β-Si3N4 (P63/m), Hf on Si's site, charge 0, atom: N with 3 Si at 1.76 to 1.77 Å and 1 Hf at 2.85 Å, 2.8 Å from the defect
functional: r2SCAN
ground-state Bader charge of N: -2.31 e
N Bader charge variation ΔQ with respect to the perfect lattice: 0.00 e